crystal & symmetry & case & theory & remark & result \\
\hline
dissociative electron attachment to gas-phase Sr(OH)$_2$ producing Sr(OH)⁻ and OH & - & - & r²SCAN-D4//ωB97X-D3(BJ) & not checked against measurements & thermochemical threshold energy at 0 K 3.70 eV \\
gaseous GeMe3(SiH3) & - & name: trimethyl(silyl)germane & B2GP-PLYP-D3(BJ)//ωB97X-D3(BJ) & not checked against measurements & vertical ionization energy 9.37 eV; adiabatic ionization energy 8.44 eV \\
tetragonal Ag$_2$BaGe$_2$ & I4/mmm & r²SCAN geometry & HSE & - & product ρλ of resistivity and mean free path (constant mean free path, along a) 18.3 ×10⁻¹⁶ Ω m²; product ρλ of resistivity and mean free path (constant mean free path, along c) 11.7 ×10⁻¹⁶ Ω m²; product ρλ of resistivity and mean free path (constant mean free path, from the conductivity's mean over directions) 15.4 ×10⁻¹⁶ Ω m² \\
oxidative addition reaction Ru(CO)$_4$ + HI → RuHI(CO)$_4$ in the gas phase & - & - & ωB97M-V//ωB97X-D3(BJ) & this method missed its lab check on transition metals' reaction enthalpies & reaction enthalpy at 298 K -191.3 kJ/mol; Gibbs energy of reaction at 100 °C and 1 bar -133.7 kJ/mol; Gibbs energy of reaction at 200 °C and 1 bar -117.9 kJ/mol; Gibbs energy of reaction at 300 °C and 1 bar -102.2 kJ/mol; Gibbs energy of reaction at 400 °C and 1 bar -86.5 kJ/mol \\
atomic chlorine adsorbed as a layer on N/Ti-terminated TiN(100) & - & 1.07 nm² surface supercell & RPBE//rev-vdW-DF2 & not checked against measurements; a forced packing, past saturation & mean formation energy per adsorbate (13.0 per nm², against Cl2(g)) -0.68 eV; mean formation energy per adsorbate (14.9 per nm², against Cl2(g)) -0.10 eV \\
amorphous oxide with a metal composition of In:Ga:Zn = 4:2:3 & - & Zn atom (bonded to 4 O; 3.63 Å from the defect) at interstitial H (charge -1; as H on metal; nearest metals Zn at 1.7 Å, In at 2.0 Å, Zn at 2.4 Å, Ga at 3.2 Å and In at 3.2 Å) & r²SCAN & such values missed their lab check; a learned potential made the glass; usually not the lowest form at this charge & quadrupole coupling C_Q of ⁶⁷Zn 21.2 MHz; field-gradient asymmetry η 0.75 \\
aqueous cleavage of the Si-P bond of SiH2(OH)-PH2 (a cluster model of phosphorus-doped silicon) by OH⁻ & - & associative pathway, 3 additional explicit waters, etchant concentration 1 mol/L & LC-ωPBE-D3(BJ)/SMD//B3LYP-D4 & this method missed its lab check & Gibbs energy of the product complex relative to the separated reactants (25 °C) -66.5 kJ/mol \\
Re(0001) with its terrace covered by 5.7 Cl per nm² & - & etch step *ReCl2 + *Cl → ReCl3(g) (the Re is an adatom, and takes Cl from the terrace), surface unit cell of 1.05 nm² & transition-state theory on rev-vdW-DF2//r²SCAN+rVV10 & not checked against measurements; the products lie above the transition state & log10 of the rate constant of crossing the barrier in s⁻¹ (25 °C) -3.0; log10 of the rate constant of crossing the barrier in s⁻¹ (250 °C) 3.7; log10 of the rate constant of crossing the barrier in s⁻¹ (600 °C) 7.3 \\